Relaxed structures from a DFT study of Ti on Si's site at the perfect 60° dislocation in Si (Fd-3m)

They can include metastable forms and reference structures, such as a clean host or a free molecule. Learned potentials proposed many of the starting structures, and made any amorphous part.

The defect in the dipole's cell (Si575Ti, charge +2), relaxed in r2SCAN:
576
Lattice="18.2425 -18.9558 -1.0481 21.6862 18.9558 0.6063 0 0 15.3992" pbc="T T T"
Si 23.816 -0.41 -0.172
Si 25.966 0.413 -0.164
Si 17.632 -2.766 -0.061
Si 19.799 -16.201 -0.004
Si 15.384 -15.433 0.014
Si 22.09 -15.403 0.014
Si 20.046 -6.726 0.047
Si 22.261 -5.931 0.05
Si 15.48 -3.601 0.003
Si 22.11 -3.563 -0.03
Si 24.326 -2.747 0
Si 15.603 -13.087 0.113
Si 22.261 -13.036 0.064
Si 17.816 -12.257 0.073
Si 24.539 -12.276 0.108
Si 17.875 -9.896 0.096
Si 24.589 -9.881 0.107
Si 20.09 -9.091 0.075
Si 13.495 -6.835 0.138
Si 26.846 -6.659 0.129
Si 15.639 -5.954 0.081
Si 11.3 -3.177 0.138
Si 13.528 -9.155 0.165
Si 26.848 -9.086 0.169
Si 29.102 -5.782 0.197
Si 29.125 -3.329 0.172
Si 11.327 -9.884 0.331
Si 31.549 -2.639 0.349
Si 10.895 -0.929 0.328
Si 32.222 -0.323 0.448
Si 9.128 -6.141 0.473
Si 38.782 -0.429 0.503
Si 34.487 0.395 0.507
Si 6.914 -6.779 0.594
Si 9.145 -3.854 0.581
Si 34.813 2.746 0.646
Si 4.989 -2.74 0.75
Si 30.722 3.841 0.872
Si 33 6.764 0.867
Si 5.43 -0.406 0.964
Si 7.707 0.312 1.035
Si 1.132 0.411 0.965
Si 30.783 6.128 0.992
Si 8.396 2.62 1.132
Si 28.596 9.869 1.128
Si 10.849 3.286 1.344
Si 10.844 5.737 1.298
Si 26.445 6.816 1.337
Si 13.092 9.05 1.319
Si 26.401 9.138 1.302
Si 24.302 13.073 1.344
Si 29.057 0.86 1.351
Si 17.687 5.906 1.438
Si 24.304 5.951 1.405
Si 13.1 6.625 1.364
Si 19.897 6.706 1.438
Si 19.843 9.069 1.403
Si 15.348 9.851 1.377
Si 22.052 9.877 1.377
Si 15.395 12.246 1.373
Si 22.099 12.237 1.393
Si 17.667 13.013 1.412
Si 24.457 15.424 1.413
Si 15.642 2.721 1.498
Si 28.61 3.121 1.466
Si 17.856 3.542 1.519
Si 24.465 3.601 1.543
Si 17.832 15.382 1.457
Si 20.115 16.183 1.469
Si 22.323 2.737 1.555
Si 13.982 -0.459 1.673
Si 20.543 -0.422 1.733
Si 16.123 0.384 1.666
Si 27.168 -0.34 1.808
Si 22.72 0.397 1.752
Si 16.455 -16.236 1.923
Si 18.708 -15.402 1.918
Si 18.759 -3.573 1.88
Si 14.382 -2.809 1.923
Si 20.945 -2.768 1.874
Si 18.906 -13.044 1.987
Si 21.15 -12.245 1.988
Si 21.207 -9.878 2
Si 16.788 -9.101 2.028
Si 23.448 -9.092 2.021
Si 16.735 -6.747 2.006
Si 23.414 -6.713 1.987
Si 18.921 -5.933 1.965
Si 25.651 -5.905 2.029
Si 12.367 -3.904 2.042
Si 25.543 -3.522 1.956
Si 27.785 -2.648 2.018
Si 14.563 -12.263 2.054
Si 14.603 -9.926 2.085
Si 27.974 -9.931 2.114
Si 30.236 -6.637 2.145
Si 12.436 -6.186 2.116
Si 32.523 -5.89 2.244
Si 10.234 -9.156 2.295
Si 32.647 -3.502 2.282
Si 34.989 -2.765 2.341
Si 31.215 0.682 2.317
Si 10.23 -6.856 2.359
Si 35.49 -0.431 2.429
Si 37.754 0.377 2.444
Si 5.866 -5.957 2.542
Si 8.127 -2.947 2.541
Si 5.939 -3.63 2.641
Si 33.936 3.617 2.646
Si 31.739 2.934 2.718
Si 10.849 -0.893 2.773
Si 34.043 5.946 2.758
Si 2.179 -0.395 2.891
Si 4.468 0.409 2.93
Si 8.569 -0.666 2.955
Si 4.936 2.745 2.988
Si 29.709 6.843 2.969
Si 29.695 9.145 3.027
Si 7.29 3.463 3.057
Si 7.413 5.853 3.091
Si 9.707 6.59 3.199
Si 11.965 9.887 3.226
Si 25.311 9.941 3.22
Si 12.163 2.623 3.325
Si 14.296 5.87 3.311
Si 27.547 6.066 3.253
Si 23.193 6.731 3.331
Si 16.489 9.063 3.312
Si 23.142 9.086 3.296
Si 18.726 9.853 3.329
Si 18.777 12.222 3.335
Si 25.346 12.268 3.253
Si 21.015 13.026 3.329
Si 14.418 3.489 3.392
Si 21.014 5.915 3.371
Si 16.531 6.683 3.352
Si 21.188 15.387 3.385
Si 23.43 16.222 3.366
Si 12.698 0.304 3.502
Si 19.011 2.742 3.471
Si 25.571 2.781 3.466
Si 21.192 3.559 3.467
Si 27.631 3.748 3.454
Si 17.23 -0.428 3.633
Si 19.394 0.395 3.631
Si 23.911 -0.41 3.703
Si 26.069 0.466 3.718
Si 19.78 -16.196 3.841
Si 15.492 -3.603 3.849
Si 22.108 -3.568 3.82
Si 17.641 -2.771 3.796
Si 24.323 -2.756 3.848
Si 15.45 -15.435 3.882
Si 22.074 -15.397 3.86
Si 22.254 -13.033 3.913
Si 17.827 -12.256 3.925
Si 17.88 -9.895 3.947
Si 20.093 -9.092 3.925
Si 20.046 -6.728 3.895
Si 15.642 -5.957 3.937
Si 22.26 -5.935 3.899
Si 11.226 -2.993 3.852
Si 15.617 -13.081 3.958
Si 24.534 -12.274 3.956
Si 24.585 -9.883 3.955
Si 13.542 -9.18 4.044
Si 26.844 -9.09 4.018
Si 13.513 -6.869 4.042
Si 26.839 -6.666 3.976
Si 29.092 -5.783 4.038
Si 29.09 -3.333 3.994
Si 11.336 -9.899 4.185
Si 31.513 -2.661 4.192
Si 32.089 -0.333 4.24
Si 9.139 -6.087 4.311
Si 34.416 0.399 4.332
Si 6.924 -6.741 4.438
Si 9.139 -3.79 4.407
Si 38.793 -0.43 4.358
Si 34.913 2.728 4.534
Si 5.013 -2.74 4.613
Si 30.798 3.79 4.726
Si 33.012 6.748 4.722
Si 1.119 0.417 4.81
Si 30.801 6.088 4.845
Si 5.528 -0.416 4.852
Si 7.875 0.291 4.971
Si 8.428 2.626 4.991
Si 28.6 9.907 4.974
Si 26.42 6.883 5.131
Si 26.394 9.19 5.127
Si 10.863 3.294 5.201
Si 10.849 5.742 5.152
Si 24.304 5.948 5.25
Si 13.104 6.626 5.216
Si 13.094 9.049 5.17
Si 15.349 9.85 5.228
Si 22.053 9.877 5.231
Si 15.398 12.243 5.224
Si 22.101 12.24 5.247
Si 24.308 13.069 5.204
Si 17.686 5.903 5.294
Si 19.897 6.704 5.295
Si 19.843 9.07 5.257
Si 17.669 13.01 5.262
Si 17.836 15.377 5.308
Si 24.471 15.424 5.276
Si 20.115 16.183 5.318
Si 15.639 2.723 5.355
Si 22.311 2.746 5.409
Si 28.737 2.988 5.355
Si 17.862 3.538 5.387
Si 24.446 3.595 5.36
Si 13.853 -0.501 5.497
Si 16.023 0.375 5.503
Si 20.551 -0.424 5.568
Si 22.711 0.401 5.568
Si 18.763 -3.577 5.735
Si 20.946 -2.77 5.723
Si 27.256 -0.34 5.69
Si 16.477 -16.236 5.803
Si 18.723 -15.405 5.788
Si 18.907 -13.045 5.845
Si 21.151 -12.246 5.843
Si 23.413 -6.716 5.838
Si 18.93 -5.935 5.817
Si 12.297 -3.731 5.806
Si 25.543 -3.523 5.803
Si 14.387 -2.809 5.762
Si 14.589 -12.274 5.911
Si 14.626 -9.948 5.945
Si 21.207 -9.879 5.854
Si 16.797 -9.097 5.88
Si 23.448 -9.095 5.873
Si 16.745 -6.743 5.858
Si 12.392 -6.056 5.931
Si 25.649 -5.906 5.879
Si 27.791 -2.659 5.867
Si 27.973 -9.927 5.963
Si 30.234 -6.631 5.989
Si 10.244 -9.132 6.131
Si 32.522 -5.888 6.091
Si 32.646 -3.5 6.123
Si 10.225 -6.83 6.197
Si 34.988 -2.766 6.187
Si 31.372 0.648 6.229
Si 35.466 -0.43 6.252
Si 37.745 0.379 6.285
Si 5.881 -5.94 6.397
Si 8.189 -2.942 6.415
Si 29.092 0.88 6.405
Si 5.982 -3.612 6.505
Si 34.007 3.628 6.508
Si 31.829 2.934 6.573
Si 34.07 5.953 6.613
Si 2.155 -0.391 6.724
Si 4.426 0.418 6.742
Si 4.929 2.75 6.827
Si 29.715 6.869 6.794
Si 8.771 -0.719 6.912
Si 7.286 3.477 6.896
Si 7.41 5.862 6.936
Si 29.705 9.168 6.862
Si 27.512 6.203 7.047
Si 9.705 6.596 7.047
Si 27.586 3.926 7.126
Si 11.964 9.892 7.074
Si 25.327 9.93 7.084
Si 25.363 12.265 7.112
Si 12.162 2.592 7.183
Si 14.409 3.48 7.246
Si 14.291 5.863 7.164
Si 21.029 5.915 7.227
Si 16.526 6.681 7.203
Si 23.209 6.735 7.178
Si 16.486 9.06 7.163
Si 23.15 9.091 7.152
Si 18.722 9.853 7.18
Si 18.773 12.222 7.187
Si 21.01 13.025 7.18
Si 21.18 15.387 7.234
Si 23.415 16.226 7.21
Si 19.043 2.746 7.343
Si 25.602 2.786 7.262
Si 21.238 3.561 7.342
Si 12.761 0.279 7.426
Si 17.23 -0.42 7.453
Si 23.831 -0.414 7.525
Si 19.409 0.396 7.465
Si 25.967 0.431 7.512
Si 17.636 -2.762 7.641
Si 19.797 -16.202 7.705
Si 22.088 -15.404 7.718
Si 20.045 -6.728 7.749
Si 15.484 -3.596 7.706
Si 22.109 -3.569 7.669
Si 24.319 -2.751 7.69
Si 15.446 -15.438 7.761
Si 15.616 -13.087 7.826
Si 22.26 -13.037 7.767
Si 17.825 -12.255 7.782
Si 24.538 -12.277 7.81
Si 17.878 -9.896 7.801
Si 24.588 -9.883 7.808
Si 20.092 -9.092 7.779
Si 13.501 -6.828 7.837
Si 26.843 -6.66 7.825
Si 15.644 -5.949 7.782
Si 22.259 -5.934 7.75
Si 29.107 -3.326 7.838
Si 11.303 -3.171 7.838
Si 13.539 -9.147 7.863
Si 26.847 -9.086 7.869
Si 29.098 -5.777 7.889
Si 11.339 -9.872 8.026
Si 31.541 -2.652 8.044
Si 10.895 -0.923 8.027
Si 32.226 -0.346 8.141
Si 9.132 -6.13 8.172
Si 38.78 -0.428 8.215
Si 34.493 0.388 8.212
Si 6.914 -6.758 8.291
Si 9.147 -3.846 8.281
Si 4.988 -2.739 8.449
Si 34.907 2.726 8.419
Si 30.815 3.847 8.512
Si 33.021 6.778 8.558
Si 5.428 -0.405 8.663
Si 7.706 0.312 8.734
Si 1.131 0.411 8.672
Si 30.808 6.135 8.676
Si 29.048 0.927 8.847
Si 8.393 2.62 8.829
Si 28.599 9.897 8.818
Si 28.664 3.182 9.005
Si 10.845 3.286 9.042
Si 10.842 5.738 8.998
Si 26.451 6.853 9.018
Si 13.09 9.051 9.019
Si 26.405 9.167 9.004
Si 24.303 13.073 9.048
Si 17.689 5.908 9.142
Si 24.322 5.961 9.109
Si 13.098 6.626 9.064
Si 19.899 6.708 9.141
Si 19.843 9.071 9.106
Si 15.347 9.851 9.078
Si 22.052 9.879 9.08
Si 15.395 12.245 9.074
Si 22.099 12.239 9.095
Si 17.666 13.014 9.114
Si 24.456 15.425 9.114
Si 15.642 2.722 9.205
Si 17.856 3.544 9.231
Si 24.583 3.615 9.206
Si 17.831 15.382 9.161
Si 20.115 16.184 9.173
Si 22.408 2.755 9.298
Si 13.982 -0.456 9.375
Si 20.553 -0.412 9.436
Si 27.217 -0.32 9.437
Si 16.123 0.385 9.368
Si 22.735 0.408 9.439
Si 18.726 -15.402 9.642
Si 18.765 -3.569 9.583
Si 25.554 -3.507 9.644
Si 14.384 -2.805 9.625
Si 20.953 -2.76 9.573
Si 16.481 -16.24 9.668
Si 18.911 -13.043 9.696
Si 21.154 -12.242 9.693
Si 21.212 -9.874 9.703
Si 16.785 -9.101 9.732
Si 23.452 -9.087 9.723
Si 16.736 -6.747 9.709
Si 23.42 -6.706 9.686
Si 18.923 -5.93 9.667
Si 25.656 -5.894 9.727
Si 12.369 -3.898 9.743
Si 27.799 -2.633 9.698
Si 14.555 -12.266 9.757
Si 14.597 -9.929 9.788
Si 27.973 -9.93 9.813
Si 30.233 -6.631 9.839
Si 12.442 -6.179 9.814
Si 32.521 -5.892 9.946
Si 31.161 0.699 9.948
Si 10.245 -9.137 9.987
Si 32.643 -3.505 9.978
Si 34.985 -2.768 10.046
Si 10.237 -6.841 10.058
Si 35.47 -0.434 10.145
Si 5.865 -5.952 10.245
Si 8.127 -2.946 10.242
Si 37.744 0.377 10.158
Si 5.939 -3.627 10.342
Si 31.681 2.933 10.414
Si 33.9 3.615 10.361
Si 10.847 -0.892 10.473
Si 34.03 5.939 10.458
Si 2.182 -0.396 10.595
Si 4.47 0.407 10.633
Si 29.731 6.902 10.638
Si 8.568 -0.664 10.655
Si 4.939 2.743 10.69
Si 29.705 9.191 10.716
Si 7.291 3.463 10.758
Si 7.414 5.853 10.792
Si 27.572 6.122 10.924
Si 9.707 6.591 10.899
Si 11.963 9.891 10.925
Si 25.315 9.941 10.93
Si 12.156 2.622 11.024
Si 14.293 5.87 11.011
Si 23.202 6.729 11.03
Si 16.487 9.064 11.013
Si 23.145 9.087 10.998
Si 18.724 9.854 11.029
Si 18.776 12.223 11.035
Si 25.347 12.269 10.959
Si 21.015 13.027 11.03
Si 14.408 3.489 11.09
Si 28.053 3.862 11.135
Si 21.022 5.916 11.074
Si 16.528 6.685 11.051
Si 21.189 15.387 11.086
Si 23.431 16.222 11.068
Si 12.695 0.304 11.202
Si 19.029 2.742 11.176
Si 25.805 2.863 11.161
Si 21.221 3.561 11.169
Si 17.228 -0.431 11.334
Si 19.394 0.394 11.329
Si 23.932 -0.368 11.39
Si 26.139 0.433 11.379
Si 15.487 -3.613 11.55
Si 22.128 -3.542 11.52
Si 17.637 -2.776 11.496
Si 24.355 -2.725 11.54
Si 19.799 -16.198 11.553
Si 15.41 -15.435 11.597
Si 22.087 -15.396 11.566
Si 22.26 -13.031 11.615
Si 17.821 -12.255 11.628
Si 17.879 -9.893 11.648
Si 20.096 -9.084 11.626
Si 20.054 -6.716 11.595
Si 15.629 -5.972 11.638
Si 22.273 -5.916 11.598
Si 11.224 -2.993 11.553
Si 15.605 -13.083 11.662
Si 24.538 -12.272 11.657
Si 24.588 -9.879 11.656
Si 13.507 -9.212 11.743
Si 26.847 -9.086 11.719
Si 13.495 -6.893 11.742
Si 26.841 -6.659 11.674
Si 29.091 -5.78 11.738
Si 29.105 -3.326 11.673
Si 11.289 -9.945 11.879
Si 31.51 -2.653 11.886
Si 32 -0.306 11.91
Si 9.139 -6.087 12.012
Si 34.356 0.406 12.034
Si 6.924 -6.738 12.14
Si 9.138 -3.79 12.107
Si 38.793 -0.435 12.062
Si 5.014 -2.742 12.316
Si 34.849 2.736 12.256
Si 30.338 3.685 12.252
Si 32.941 6.684 12.411
Si 1.121 0.417 12.512
Si 30.703 6.003 12.517
Si 5.531 -0.418 12.554
Si 7.877 0.29 12.673
Si 8.429 2.625 12.691
Si 28.603 9.911 12.674
Si 26.454 6.864 12.842
Si 26.405 9.178 12.832
Si 10.86 3.293 12.901
Si 10.849 5.742 12.852
Si 24.328 5.961 12.949
Si 13.102 6.627 12.915
Si 13.092 9.051 12.869
Si 15.347 9.851 12.929
Si 22.052 9.877 12.929
Si 15.396 12.243 12.925
Si 22.101 12.239 12.946
Si 24.309 13.069 12.907
Si 15.629 2.719 13.047
Si 24.542 3.606 13.044
Si 17.683 5.902 12.99
Si 19.895 6.704 12.992
Si 19.842 9.069 12.955
Si 17.668 13.008 12.963
Si 17.834 15.374 13.009
Si 24.472 15.423 12.977
Si 20.115 16.18 13.02
Si 22.374 2.746 13.093
Si 17.849 3.536 13.073
Si 13.848 -0.507 13.196
Si 16.017 0.371 13.201
Ti 27.335 2.199 13.152
Si 20.556 -0.419 13.263
Si 22.724 0.405 13.262
Si 18.765 -3.576 13.433
Si 20.951 -2.765 13.422
Si 27.252 -0.378 13.4
Si 16.468 -16.235 13.496
Si 18.72 -15.403 13.484
Si 18.908 -13.043 13.542
Si 21.153 -12.241 13.541
Si 23.423 -6.699 13.538
Si 18.927 -5.935 13.515
Si 12.291 -3.741 13.505
Si 25.561 -3.491 13.507
Si 14.38 -2.816 13.461
Si 14.554 -12.287 13.604
Si 14.605 -9.959 13.643
Si 21.212 -9.871 13.552
Si 16.783 -9.104 13.578
Si 23.455 -9.084 13.572
Si 16.741 -6.748 13.557
Si 12.382 -6.069 13.631
Si 25.665 -5.888 13.581
Si 27.849 -2.68 13.585
Si 27.975 -9.926 13.663
Si 30.234 -6.627 13.69
Si 10.227 -9.155 13.833
Si 32.521 -5.882 13.791
Si 32.643 -3.49 13.821
Si 10.215 -6.848 13.896
Si 34.986 -2.764 13.884
Si 35.443 -0.425 13.94
Si 31.318 0.651 13.938
Si 37.732 0.38 13.978
Si 5.883 -5.946 14.102
Si 8.188 -2.945 14.116
Si 5.983 -3.618 14.208
Si 31.5 2.978 14.188
Si 33.776 3.633 14.15
Si 34.021 5.942 14.308
Si 2.16 -0.393 14.422
Si 4.431 0.418 14.441
Si 29.088 0.944 14.369
Si 4.94 2.749 14.53
Si 29.694 6.833 14.494
Si 8.77 -0.721 14.613
Si 7.293 3.478 14.598
Si 7.414 5.863 14.636
Si 29.689 9.142 14.56
Si 9.707 6.597 14.747
Si 27.503 6.127 14.769
Si 23.151 9.088 14.846
Si 11.965 9.893 14.774
Si 25.331 9.92 14.785
Si 25.365 12.257 14.812
Si 12.16 2.589 14.882
Si 14.406 3.478 14.941
Si 27.705 3.837 14.902
Si 14.289 5.862 14.862
Si 21.027 5.915 14.919
Si 16.524 6.679 14.901
Si 23.208 6.733 14.876
Si 16.485 9.059 14.862
Si 18.721 9.851 14.878
Si 18.773 12.219 14.886
Si 21.01 13.023 14.879
Si 21.181 15.383 14.933
Si 23.416 16.226 14.909
Si 19.031 2.742 15.012
Si 25.582 2.795 15.034
Si 21.224 3.558 15.004
Si 17.227 -0.424 15.148
Si 12.759 0.276 15.125
Si 19.406 0.394 15.16
